{"formula": "chalcopyrite ZnSiAs₂", "xc": "r2SCAN", "lattice parameter a [Å]": 5.606, "unit-cell edge length c [Å]": 10.93, "volumetric mass density [g/cc]": 4.706, "avg. NN distance rNN [Å]": 2.387, "experimental value": "a = 5.606, c = 10.886 Å (chalcopyrite, 298 K), density = 4.69 g/cm³ (chalcopyrite, pycnometric)"}
{"formula": "LiSiNO", "sg": "Pmmn, no. 59", "xc": "BLYP", "atomic volume [Å³/atom]": 8.2}